Simulation summary

PET-OMAD-S (machine-learned potential) predicts that CsAlTe2 (C2) (remark: doubtful; without LO-TO splitting) has an ω_max(Γ) of 358 cm-1.

PBEsol gives Mg₂S₃Se₃Zn₄ (P2/m) (remark: without LO-TO splitting) an ω_max(Γ) of 310 cm-1.

HSE06 predicts that CdZn3S4 (P-4m2) (on the lattice of CdZn3Se4) (remark: without LO-TO splitting) has an ω_max(Γ) of 279 cm-1.

PET-OMat-S (machine-learned potential) predicts that CdMgS₃Sn (P3m1) (+0.5% biaxial strain parallel to (112̄0)) (remark: without LO-TO splitting) has an ω_max(Γ) of 277 cm-1.

PET-OMat-S (machine-learned potential) predicts that Cu₃RuY₄ (P4/mmm) (remark: without LO-TO splitting) has an ω_max(Γ) of 196 cm-1.

PBEsol gives hafnium diantimonide (P4/nmm) (strained +6.75% in shear between [110] and [001]) (remark: without LO-TO splitting) an ω_max(Γ) of 207 cm-1.

r²SCAN predicts that O₆PbSrTe (P312) (strained +4.5% in shear between [0001] and [112̄0]) (remark: without LO-TO splitting) has an ω_max(Γ) of 677 cm-1.

PBEsol predicts that alpha-zinc pyrovanadate (C2/c) (+3% (001) biaxial strain, out-of-plane dimension fixed) (remark: without LO-TO splitting) has an ω_max(Γ) of 939 cm-1.

SevenNet-0 (machine-learned potential) predicts that Nb2Cu3 (Immm) (on the lattice of Nb2Pd3) (remark: without LO-TO splitting) has an ω_max(Γ) of 170 cm-1.

HSE06 predicts that Ca6InGaO2 (Fm-3m) (remark: without LO-TO splitting) has an ω_max(Γ) of 333 cm-1.

B3LYP predicts that Lu3NbO7 (Cmcm) (remark: without LO-TO splitting) has an ω_max(Γ) of 934 cm-1.

MACE-MPA-0 (machine-learned potential) gives Mo₂NZr (Cmmm) (constrained to the Hf₂ZrN lattice) (remark: without LO-TO splitting) an ω_max(Γ) of 311 cm-1.

r²SCAN gives BaHfSb₂ (R3̄m) (constrained to the BaHfAs₂ lattice) (remark: without LO-TO splitting) an ω_max(Γ) of 188 cm-1.

PBEsol gives CsH₄K₃ (I4/mmm) (under an applied pressure of 4.5 GPa) (remark: without LO-TO splitting) an ω_max(Γ) of 898 cm-1.

HSE06 gives CoCu (Pm-3m) (remark: without LO-TO splitting) an ω_max(Γ) of 226 cm-1.

r²SCAN predicts that Ba2ReH7 (Cm) (+1.6% biaxial strain in the (001) plane, other dimensions held) (remark: without LO-TO splitting) has an ω_max(Γ) of 1978 cm-1.

r²SCAN gives Cd₂HgMg₂Te₅ (R3m) (-3.6% biaxial strain parallel to (0001)) (remark: without LO-TO splitting) an ω_max(Γ) of 288 cm-1.

HSE06 gives IrRhIn2 (P4/mmm) (remark: without LO-TO splitting) an ω_max(Γ) of 202 cm-1.

HSE12 predicts that CoMn7 (Fm-3m) (remark: doubtful; without LO-TO splitting) has an ω_max(Γ) of 248 cm-1.

PBEsol predicts that C₂Nb₂Ta (Immm) (remark: without LO-TO splitting) has an ω_max(Γ) of 697 cm-1.

PBEsol gives Ge₃Mo₂ (I4/mmm) (remark: without LO-TO splitting) an ω_max(Γ) of 238 cm-1.

HISS+SOC gives Cu₂LiSe₄V (P4̄2m) (remark: without LO-TO splitting) an ω_max(Γ) of 420 cm-1.

r²SCAN gives AlInO₃ (R3̄) (remark: without LO-TO splitting) an ω_max(Γ) of 694 cm-1.

Stillinger-Weber (force field) predicts that CdTe₃Zn₂ (P3m1) (under an applied pressure of 1.5 GPa) (remark: without LO-TO splitting) has an ω_max(Γ) of 278 cm-1.